First-principles data

| crystal | case | theory | remark | result |
|---|---|---|---|---|
| B₂H₆ on unpassivated In₀.₅Ga₀.₅As(110) | coverage 0.69 per nm², intact | RPBE-D3//r²SCAN+rVV10 | the same calculation in r2SCAN+rVV10 missed its lab check; the alloy is an ordered stand-in | electronic adsorption energy ΔE_ads, exothermic negative -0.24 eV |
| CH₃CH₂OH on Ru(0001) with 1.3 hfac nm⁻² preadsorbed | 1.59 nm² cell, hfac: hexafluoroacetylacetonate | optB88-vdW//rev-vdW-DF2 | the same calculation in rev-vdW-DF2 missed its lab check on clean surfaces | adsorbate binding energy (negative = attractive) -1.46 eV |
| CO2 adsorbed on bare Ta(110) | coverage 0.81 per nm², intact | r²SCAN+rVV10 | this method missed its lab check; at best metastable, as a reacted form is lower in r2SCAN+rVV10 | electronic adsorption energy ΔE_ads, exothermic negative -2.82 eV |
| CoCp2 adsorbed on bare bixbyite Y2O3(111) | coverage 0.52 per nm², intact | ωB97M-V//r²SCAN+rVV10 | not checked against measurements; partly dissociated, with a bond stretched by over 18% | electronic adsorption energy ΔE_ads, exothermic negative -1.47 eV |
| C₂H₆ on GaN(0001) terminated by a 3:1 mix of OH and H₂O on the top Ga atoms | coverage 0.95 per nm², intact | ωB97M-V//r²SCAN+rVV10 | not checked against measurements; the slab has an unscreened polarization field; the surface is metastable, as it has a lower form | electronic adsorption energy ΔE_ads, exothermic negative -0.23 eV |
| SiH2(NEt2)2 adsorbed on fluorinated β-Ga2O3(010), with 2.9 terminal F and 8.7 bridging F per nm² | coverage 0.49 per nm², intact | rev-vdW-DF2//r²SCAN+rVV10 | not checked against measurements; the surface is metastable, as it has a lower form | electronic adsorption energy ΔE_ads, exothermic negative -1.89 eV |
| RuO₄ adsorbed on amorphous HfO₂ (F: 6.7 nm⁻²) | coverage 0.84 per nm², intact | r²SCAN+rVV10 | not checked against measurements; the gap nearly closes, so it's sensitive to the cell and method; one small patch, and a learned potential made the glass; the surface is metastable, as it has a lower form | electronic adsorption energy ΔE_ads, exothermic negative -1.06 eV |
| EtCpH adsorbed on Si-terminated NiSi2(111) precovered with 13.0 Si per nm² | 1.15 nm² cell, EtCpH: 1-ethylcyclopentadiene | r²SCAN+rVV10//rev-vdW-DF2 | the same calculation in rev-vdW-DF2 missed its lab check on clean surfaces; the surface itself rearranges | adsorbate binding energy (negative = attractive) -1.71 eV; shift in adsorption energy vs. the clean surface (positive if weaker) -0.09 eV |
| SiMe3Cl adsorbed on Ge(110), with one H on each top Ge atom | coverage 0.74 per nm², intact | HSE06-D3//r²SCAN+rVV10 | not checked against measurements | electronic adsorption energy ΔE_ads, exothermic negative -0.41 eV |
| SiBrI3 adsorbed on Mo/Si-terminated tetragonal MoSi2(110) | - | rev-vdW-DF2 | this method missed its lab check | adsorbate binding energy (negative = attractive) -3.18 eV; formation energy relative to HBr(g), SiH₄(g), HI(g) and H₂(g) -5.92 eV |
| CO adsorbed on low-cristobalite SiO₂(101) with a surface NH₂ density of 4.9 nm⁻² | coverage 0.61 per nm², intact | RPBE-D3//r²SCAN+rVV10 | not checked against measurements; the surface is metastable, as it has a lower form; at best metastable, as a reacted form is lower in r2SCAN+rVV10 | electronic adsorption energy ΔE_ads, exothermic negative -0.19 eV |
| Al(CH3)3 adsorbed on Al/Ir-terminated IrAl(110) precovered with 9.8 F per nm² | 1.02 nm² cell | r²SCAN+rVV10//rev-vdW-DF2 | the same calculation in rev-vdW-DF2 missed its lab check on clean surfaces; the surface itself rearranges; the layer rearranges into a higher form than its reference, and a lower one may exist; an adsorbed state may be short-lived; it may split as it lands; the layer has a lower arrangement that the search missed; the search may have missed a lower arrangement of the layer; may include a further rebuilding of the surface | adsorbate binding energy (negative = attractive) -3.09 eV |
| Al(CH3)Cl2 adsorbed on Co(0001) | - | RPBE//rev-vdW-DF2 | the same calculation in rev-vdW-DF2 missed its lab check; a bond is so stretched that an adsorbate may be little more than its pieces; some starts fell apart, so it may be short-lived | adsorbate binding energy (negative = attractive) -0.52 eV; ΔE_form (ref. Al(s), CH₄(g), HCl(g), H₂(g)) -1.94 eV |
| NiCp2 adsorbed on Ni/Si-terminated NiSi(111) precovered with 5.2 Cl per nm² | 1.54 nm² cell | r²SCAN+rVV10//rev-vdW-DF2 | the same calculation in rev-vdW-DF2 missed its lab check on clean surfaces; the layer rearranges into a higher form than its reference, and a lower one may exist; the search may have missed a lower arrangement of the layer | adsorbate binding energy (negative = attractive) -1.03 eV; shift in adsorption energy vs. the clean surface (positive if weaker) 0.74 eV |
| N₂ on Ir(111) with 1.9 hfac nm⁻² preadsorbed | 1.61 nm² cell, hfac: hexafluoroacetylacetonate | RPBE//rev-vdW-DF2 | the same calculation in rev-vdW-DF2 missed its lab check on clean surfaces | adsorbate binding energy (negative = attractive) 0.20 eV |
| CH₃ adsorbed on Al-terminated RuAl(100) with 14.9 × 10¹⁴ atoms/cm² of predeposited Al | 1.07 nm² cell | RPBE//rev-vdW-DF2 | the same calculation in rev-vdW-DF2 missed its lab check on clean surfaces; the layer is metastable | adsorbate binding energy (negative = attractive) -2.07 eV; shift in adsorption energy vs. the clean surface (positive if weaker) -0.04 eV |
| Zr(NEtMe)4 adsorbed on Si(111), with one Cl on each top Si atom | coverage 0.65 per nm², intact | rev-vdW-DF2//r²SCAN+rVV10 | not checked against measurements; the gap nearly closes, so it's sensitive to the cell and method | electronic adsorption energy ΔE_ads, exothermic negative -0.66 eV |
| Ru(EtCp)2 adsorbed on bare hexagonal La2O3(0001) | coverage 0.83 per nm², intact | RPBE-D3//r²SCAN+rVV10 | not checked against measurements | electronic adsorption energy ΔE_ads, exothermic negative -0.96 eV |
| HF* on Si-terminated ZrSi₂(021) (c < a < b) | - | r²SCAN+rVV10//rev-vdW-DF2 | the same calculation in rev-vdW-DF2 missed its lab check | adsorbate binding energy (negative = attractive) -0.50 eV |
| MeOH adsorbed on bare amorphous Al2O3 | coverage 0.90 per nm², intact | r²SCAN+rVV10 | not checked against measurements; one small patch, and a learned potential made the glass; at best metastable, as a reacted form is lower in r2SCAN+rVV10 | electronic adsorption energy ΔE_ads, exothermic negative -1.51 eV |
| MoHCp(CO)3 adsorbed on Mo(110) precovered with 9.1 NH per nm² | 1.75 nm² cell | rev-vdW-DF2 | this method missed its lab check on clean surfaces; an adsorbed state may be short-lived; it may split as it lands; the layer has a lower arrangement that the search missed | adsorbate binding energy (negative = attractive) -4.28 eV; shift in adsorption energy vs. the clean surface (positive if weaker) 1.19 eV |
| O2 adsorbed on Rh(111) precovered with 9.9 CO per nm² | 1.01 nm² cell | RPBE//rev-vdW-DF2 | the same calculation in rev-vdW-DF2 missed its lab check on clean surfaces | adsorbate binding energy (negative = attractive) 0.10 eV |
| N₂H₄ on fluorinated monoclinic ZrO₂(1̄11) with 18.0 F/nm² | coverage 0.75 per nm², intact | ωB97M-V//r²SCAN+rVV10 | not checked against measurements; the surface is metastable, as it has a lower form; a bond of the surface opens | electronic adsorption energy ΔE_ads, exothermic negative -1.47 eV |
| Si2H6 adsorbed on Si-terminated MnP-type RhSi(011) (axes b < a < c) precovered with 4.4 CH2CHCH2 per nm² | 1.58 nm² cell | RPBE//rev-vdW-DF2 | the same calculation in rev-vdW-DF2 missed its lab check on clean surfaces; an adsorbed state may be short-lived | adsorbate binding energy (negative = attractive) 0.17 eV |
| CoCp(CO)2 adsorbed on Co/Si-terminated CoSi(100) precovered with 5.1 I per nm² | 1.56 nm² cell | RPBE//rev-vdW-DF2 | the same calculation in rev-vdW-DF2 missed its lab check on clean surfaces | adsorbate binding energy (negative = attractive) 1.97 eV; shift in adsorption energy vs. the clean surface (positive if weaker) 2.76 eV |
| CH3 adsorbed on Ru/Si-terminated CsCl-type RuSi(110) precovered with 3.1 PF3 per nm² | 0.97 nm² cell | RPBE//rev-vdW-DF2 | the same calculation in rev-vdW-DF2 missed its lab check on clean surfaces | adsorbate binding energy (negative = attractive) -1.07 eV; shift in adsorption energy vs. the clean surface (positive if weaker) 0.27 eV |
| HF adsorbed on Co/Si-terminated CoSi2(110) | - | r²SCAN+rVV10//rev-vdW-DF2 | the same calculation in rev-vdW-DF2 missed its lab check | adsorbate binding energy (negative = attractive) -0.29 eV |
| CO adsorbed on bare GaSb(110) | coverage 0.63 per nm², intact | HSE06-D3//r²SCAN+rVV10 | the same calculation in r2SCAN+rVV10 missed its lab check | electronic adsorption energy ΔE_ads, exothermic negative -0.47 eV |
| AlH(CH₃)₂ adsorbed at 7.3 I nm⁻² precoverage on the Al-terminated γ-TiAl(110) surface | 1.37 nm² cell | optB88-vdW//rev-vdW-DF2 | the same calculation in rev-vdW-DF2 missed its lab check on clean surfaces; the surface itself rearranges; the layer rearranges into a lower form than its reference; an adsorbed state may be short-lived; the layer has a lower arrangement that the search missed; the search may have missed a lower arrangement of the layer; may include a further rebuilding of the surface | adsorbate binding energy (negative = attractive) -1.14 eV |
| aniline adsorbed on bare β-Si3N4(10-10) | coverage 0.76 per nm², intact | rev-vdW-DF2//r²SCAN+rVV10 | not checked against measurements; at best metastable, as a reacted form is lower in r2SCAN+rVV10; a bond of the surface opens | electronic adsorption energy ΔE_ads, exothermic negative -2.39 eV |
| NiCl₂ adsorbate on delta-Ni₂Si(100) indexed with b < a < c, Ni termination, precovered with I at 5.7 nm⁻² | 1.05 nm² cell | r²SCAN+rVV10//rev-vdW-DF2 | the same calculation in rev-vdW-DF2 missed its lab check on clean surfaces; it may split as it lands | adsorbate binding energy (negative = attractive) -3.63 eV; shift in adsorption energy vs. the clean surface (positive if weaker) 0.06 eV |
| AlCl₃ adsorbate on the RhAl(110) slab with mixed Al–Rh termination and a pre-existing F adlayer of 11.9 atoms/nm² | 1.01 nm² cell | rev-vdW-DF2 | this method missed its lab check on clean surfaces; the surface itself rearranges; the layer rearranges into a lower form than its reference; an adsorbed state may be short-lived; it may split as it lands; may include a further rebuilding of the surface | adsorbate binding energy (negative = attractive) -1.66 eV |